First-principles data

Compound & Space group & System & Theory & Remark & E$_{form}$ [eV] \\
\hline
Ga$_7$PAs$_2$Sb$_4$ & #44 & neutral antimony-site vacancy (site 4 of 4), 28-atom supercell, referenced to the pure elements & r2SCAN meta-GGA & - & 2.9 \\
SrCa$_3$Rh & #2 & neutral calcium-site vacancy (10-fold site), 30-atom supercell, referenced to the pure elements & r2SCAN meta-GGA & - & 1.6 \\
HfGe$_3$Si$_2$N$_8$ & #160 & neutral nitrogen-site vacancy (next to 2 Ge, 1 Hf and 1 Si), 28-atom supercell, referenced to the pure elements & optB88-vdW & doubtful: it includes the strain energy of another functional's geometry & 2.8 \\
TiSnS$_2$Se$_2$ & #156 & neutral sulfur-site vacancy (site 3 of 4), 48-atom supercell, referenced to the pure elements & r2SCAN+D3(BJ) & - & 2.6 \\
SrMg$_2$Au$_4$Al & #166 & neutral aluminum antisite on the gold site (13-fold site), 32-atom supercell, referenced to the pure elements & r2SCAN meta-GGA & - & 0.9 \\
Sc$_3$SiC & #221 & neutral scandium-site vacancy, 40-atom supercell, referenced to the pure elements & r2SCAN+D3(BJ) & - & 2.7 \\
MgLaSn & #194 & neutral lanthanum-site vacancy (site 1 of 2), 36-atom supercell, referenced to the pure elements & DFT (PBEsol) & - & 3.0 \\
Pb$_2$SnBr$_6$ & #166 & neutral lead antisite on the bromine site (site 2 of 3), 36-atom supercell, referenced to the pure elements & rVV10 & - & 3.9 \\
Pd7Ag & Fm-3m & neutral Pd vacancy (next to 2 Ag and 10 Pd), 32-atom cell, Ag-rich & r2SCAN meta-GGA & doubtful & 1.2 \\
Zr$_2$Ti$_2$NbN$_5$ & #160 & neutral niobium antisite on the zirconium site (site 1 of 2), 40-atom supercell, referenced to the pure elements & PET-OMAD-S (machine-learned potential) & - & 1.4 \\
Ca$_3$MgO$_4$ & #47 & neutral oxygen-site vacancy (site 3 of 3), 32-atom supercell, referenced to the pure elements & DFT-LDA & doubtful: it includes the strain energy of another functional's geometry & 6.8 \\
Ga$_3$BN$_2$As$_2$ & #8 & neutral gallium-site vacancy (site 2 of 3), 32-atom supercell, referenced to the pure elements & PET-OMat-S (machine-learned potential) & - & 2.3 \\
Cs$_3$H$_2$F & #164 & neutral hydrogen-site vacancy, 24-atom supercell, referenced to the pure elements & DFT (PBEsol) & - & 0.9 \\
ZnTiF6 & Fm-3m & neutral Zn-on-Ti antisite, 32-atom cell, from the pure elements & DFT (PBEsol) & doubtful: a reported test of magnetic order or of stability may not show what is said of it & 11.2 \\
TaVPt6 & P4/mmm & neutral V-on-Ta antisite, 32-atom cell, from the pure elements & r2SCAN meta-GGA & - & 0.5 \\
Ge$_6$Si$_5$C$_3$ & #8 & neutral carbon antisite on the germanium site (site 3 of 6), 28-atom supercell, referenced to the pure elements & DFT-LDA & doubtful: it includes the strain energy of another functional's geometry & 1.6 \\